Computed values

hydroxylated rutile-type SnO2(110) with 4.7 μ1-OH and 4.7 μ2-OH per nm², (cyclopentadienyl)tris(dimethylamido)hafnium adsorbed, lateral cell area: 1.29 nm²; r2SCAN+rVV10 (remark: an electron probably moves on adsorption; sensitive to the slab's thickness); change in the surface-normal dipole moment per cell on adsorption, positive if its positive end is on the vacuum side 0.38 e Å; ΔE_ZPE of adsorption 0.03 eV; harmonic adsorption entropy at 250 °C and 1 bar -214 J/(mol K)
amorphous Si3N4 with 4.3 × 10¹⁴ F/cm² and 4.3 × 10¹⁴ NH/cm², bis(cyclopentadienyl)ruthenium adsorbed, lateral cell area: 1.16 nm²; r2SCAN+rVV10 (remark: one patch of a glass that a learned potential made; the slab has a lower form); change in the surface-normal dipole moment per cell on adsorption, positive if its positive end is on the vacuum side 0.15 e Å; ΔE_ZPE of adsorption 0.03 eV; harmonic adsorption entropy at 250 °C and 1 bar -162 J/(mol K)
bare C54-phase TiSi2(001), H2O adsorbed on a full inhibitor layer of butanethiol (bound by BuSH → C4H9S* + H*; 5.1 per nm²), lateral cell area: 1.57 nm²; r2SCAN+rVV10 (remark: the slab has a lower form); change in the surface-normal dipole moment per cell on adsorption, positive if its positive end is on the vacuum side -0.17 e Å; ΔWF upon adsorption 0.19 eV; ΔE_ZPE of adsorption 0.07 eV; harmonic adsorption entropy at 250 °C and 1 bar -126 J/(mol K)
bare Pt(111) surface, H2O adsorbed on a full inhibitor layer of butylphosphonic acid (bound by BuPO3H2 → PC4H10O3* + ½ H2; 4.8 per nm²), lateral cell area: 1.67 nm²; r2SCAN+rVV10; change in the surface-normal dipole moment per cell on adsorption, positive if its positive end is on the vacuum side -0.03 e Å; ΔWF upon adsorption 0.03 eV; ΔE_ZPE of adsorption 0.09 eV; harmonic adsorption entropy at 250 °C and 1 bar -139 J/(mol K)
amorphous HfO2 with 6.7 OH per nm², H2O adsorbed on a full inhibitor layer of trimethoxy(phenyl)silane (bound by SiPh(OMe)3 + H* → SiC8H11O2* + CH4O; 2.5 per nm²), 1.19 nm² cell; r2SCAN+rVV10 (remark: one patch of a glass that a learned potential made); change in the surface-normal dipole moment per cell on adsorption, positive if its positive end is on the vacuum side 0.11 e Å; ΔE_ZPE of adsorption 0.12 eV; harmonic adsorption entropy at 250 °C and 1 bar -153 J/(mol K)
bare Cu(100) surface, MoCl5 adsorbed, lateral cell area: 1.01 nm²; r2SCAN+rVV10; change in the surface-normal dipole moment per cell on adsorption, positive if its positive end is on the vacuum side -0.69 e Å; ΔWF upon adsorption 1.15 eV; ΔE_ZPE of adsorption 0.00 eV; harmonic adsorption entropy at 250 °C and 1 bar -184 J/(mol K)
native oxide of molybdenum, modeled as amorphous MoO3 with 4.1 OH per nm², H2O adsorbed on a full inhibitor layer of bis(dimethylamino)dimethylsilane (bound by SiMe2(NMe2)2 + H* → SiC4H12N* + C2H7N; 2.0 per nm²), lateral cell area: 1.46 nm²; r2SCAN+rVV10 (remark: one patch of a glass that a learned potential made); change in the surface-normal dipole moment per cell on adsorption, positive if its positive end is on the vacuum side 0.06 e Å; ΔE_ZPE of adsorption 0.12 eV; harmonic adsorption entropy at 250 °C and 1 bar -153 J/(mol K)
amorphous WO3 with 4.1 OH per nm² (a model of tungsten's native oxide), carrying the product of O-H* + Ru(dmpd)2 → O-Ru(dmpd)* + Hdmpd, H2 adsorbed, lateral cell area: 1.46 nm²; r2SCAN+rVV10 (remark: one patch of a glass that a learned potential made; the precursor's own reaction is doubtful); change in the surface-normal dipole moment per cell on adsorption, positive if its positive end is on the vacuum side 0.03 e Å; ΔE_ZPE of adsorption 0.17 eV; harmonic adsorption entropy at 250 °C and 1 bar -126 J/(mol K)
bare W(110) surface, NH3 adsorbed on a full inhibitor layer of aniline (bound by aniline → C6H6N* + ½ H2; 2.7 per nm²), lateral cell area: 1.48 nm²; r2SCAN+rVV10 (remark: includes a rearrangement of the surface); change in the surface-normal dipole moment per cell on adsorption, positive if its positive end is on the vacuum side 0.15 e Å; ΔWF upon adsorption -0.18 eV; ΔE_ZPE of adsorption 0.12 eV; harmonic adsorption entropy at 250 °C and 1 bar -154 J/(mol K)
clean NiAl(110), bis(ethylcyclopentadienyl)ruthenium adsorbed, lateral cell area: 0.92 nm²; r2SCAN+rVV10 (remark: crowded by its periodic images); change in the surface-normal dipole moment per cell on adsorption, positive if its positive end is on the vacuum side 0.32 e Å; ΔWF upon adsorption -0.64 eV; ΔE_ZPE of adsorption -0.03 eV; harmonic adsorption entropy at 250 °C and 1 bar -172 J/(mol K)
O-precovered Ru(0001) (θ = 0.25 ML, hcp hollows, 2×2 structure), MoCl5 adsorbed, lateral cell area: 1.01 nm²; r2SCAN+rVV10; change in the surface-normal dipole moment per cell on adsorption, positive if its positive end is on the vacuum side -0.62 e Å; ΔWF upon adsorption 1.09 eV; ΔE_ZPE of adsorption 0.03 eV; harmonic adsorption entropy at 250 °C and 1 bar -202 J/(mol K)
non-crystalline InGaZnO4 with 6.9 surface OH groups per square nanometer, methoxo(methyl)bis(methylcyclopentadienyl)hafnium adsorbed, lateral cell area: 1.16 nm²; r2SCAN+rVV10 (remark: one patch of a glass that a learned potential made; the slab has a lower form); change in the surface-normal dipole moment per cell on adsorption, positive if its positive end is on the vacuum side 0.18 e Å; ΔE_ZPE of adsorption 0.14 eV; harmonic adsorption entropy at 250 °C and 1 bar -274 J/(mol K)
amorphous RuO2 film on Ru(0001) bearing 3.8 OH/nm² (model of the native oxide on Ru), dichlorobis(cyclopentadienyl)hafnium adsorbed, lateral cell area: 1.57 nm²; r2SCAN+rVV10 (remark: includes a rearrangement of the surface; one patch of a glass that a learned potential made); change in the surface-normal dipole moment per cell on adsorption, positive if its positive end is on the vacuum side 0.41 e Å; ΔWF upon adsorption -0.47 eV; ΔE_ZPE of adsorption 0.02 eV; harmonic adsorption entropy at 250 °C and 1 bar -199 J/(mol K)
(2×1)-reconstructed Si0.5Ge0.5(100) with each dimer atom capped by one H, RuO4 adsorbed, lateral cell area: 1.22 nm²; r2SCAN+rVV10 (remark: a lower, reacted state exists; one random arrangement of the alloy); change in the surface-normal dipole moment per cell on adsorption, positive if its positive end is on the vacuum side -0.37 e Å; ΔE_ZPE of adsorption 0.00 eV; harmonic adsorption entropy at 250 °C and 1 bar -135 J/(mol K)
fluorine-terminated TiN(111) with fluorine on every site that the next nitrogen layer would occupy, bis(ethylcyclopentadienyl)ruthenium adsorbed, lateral cell area: 0.93 nm²; r2SCAN+rVV10; change in the surface-normal dipole moment per cell on adsorption, positive if its positive end is on the vacuum side 0.02 e Å; ΔWF upon adsorption -0.04 eV; ΔE_ZPE of adsorption 0.00 eV
Si(100)-(2×1), with one H on each dimer atom, tetraisopropoxohafnium adsorbed, 2.36 nm² cell; r2SCAN+rVV10; change in the surface-normal dipole moment per cell on adsorption, positive if its positive end is on the vacuum side 0.44 e Å; ΔE_ZPE of adsorption 0.02 eV; harmonic adsorption entropy at 250 °C and 1 bar -222 J/(mol K)